Calculations on C1 (fluorite) CoSi2(110) with one O* adsorbate per cell (surface cell area 120 Å²) with DFT-r2SCAN (remark: not checked against measurements; the bare face reconstructs in this cell) yield a fraction of reflected electrons that keep their in-plane wavevector of 0.77 and a fraction of electrons reflected into another band of 0.32.
Calculations on body-centred cubic molybdenum (100) surface carrying one titanium adatom per surface cell (surface cell area 159 Å²) with DFT-r2SCAN (remark: not checked against measurements; the bare face reconstructs in this cell) yield a fraction of reflected electrons that keep their in-plane wavevector of 0.68 and a fraction of electrons reflected into another band of 0.40.
With DFT-r2SCAN, we obtain for the (110) surface of fcc copper roughened by randomly placing 0.25 ML of copper atoms on lattice sites (2-sample average, 108 Å² lateral cell) (remark: not checked against measurements) a fraction of reflected electrons that keep their in-plane wavevector of 0.67 and a fraction of electrons reflected into another band of 0.00.
With DFT-r2SCAN, we obtain for fcc Al(111) roughened by a two-layer-high mound of about one monolayer of its own atoms (surface cell area 111 Å²) (remark: not checked against measurements) a fraction of reflected electrons that keep their in-plane wavevector of 0.24 and a fraction of electrons reflected into another band of 0.11.
With DFT-r2SCAN, we obtain for face-centered cubic Ir(111) with randomly deposited, annealed Cl at an areal density of 3.9 atoms/nm² (2-sample average, 102 Å² lateral cell) (remark: not checked against measurements) a fraction of reflected electrons that keep their in-plane wavevector of 0.44 and a fraction of electrons reflected into another band of 0.49.
Calculations on MnP-type NiSi(010) + 1 adsorbed H atom per cell (surface cell area 114 Å²) with DFT-r2SCAN (remark: not checked against measurements) yield a fraction of reflected electrons that keep their in-plane wavevector of 0.73 and a fraction of electrons reflected into another band of 0.36.
With DFT-r2SCAN, we obtain for hcp ruthenium (11-20) surface with 16.3 oxygen atoms per square nanometer, deposited at random sites and annealed (2-sample average, 80 Å² lateral cell) (remark: not checked against measurements) a fraction of reflected electrons that keep their in-plane wavevector of 0.47 and a fraction of electrons reflected into another band of 0.58.
With DFT-r2SCAN, we obtain for C-adsorbed fcc Rh(111), 1 C atom per simulation cell (surface cell area 100 Å²) (remark: not checked against measurements) a fraction of reflected electrons that keep their in-plane wavevector of 0.65 and a fraction of electrons reflected into another band of 0.38.
With DFT-r2SCAN, we obtain for Al-terminated CsCl-type NiAl(100) with one adsorbed Ti atom per cell (131 Å² surface cell) (remark: not checked against measurements) a fraction of reflected electrons that keep their in-plane wavevector of 0.64 and a fraction of electrons reflected into another band of 0.05.
With DFT-r2SCAN, we obtain for CsCl-type IrAl(110) with 7.9 F atoms/nm², randomly deposited and annealed (2-sample average, 101 Å² lateral cell) (remark: not checked against measurements; a wider cell would probably scatter more) a fraction of reflected electrons that keep their in-plane wavevector of 0.74 and a fraction of electrons reflected into another band of 0.18.
Calculations on body-centred cubic tungsten (110) surface carrying one aluminum adatom per surface cell (surface cell area 114 Å²) with DFT-r2SCAN (remark: not checked against measurements) yield a fraction of reflected electrons that keep their in-plane wavevector of 0.74 and a fraction of electrons reflected into another band of 0.18.
With DFT-r2SCAN, we obtain for MnP-type PtSi(010) roughened by a half-monolayer strip of its own atoms between two straight steps (steps about 11.9 Å apart, 134 Å² surface cell) (remark: not checked against measurements) a fraction of reflected electrons that keep their in-plane wavevector of 0.35 and a fraction of electrons reflected into another band of 0.38.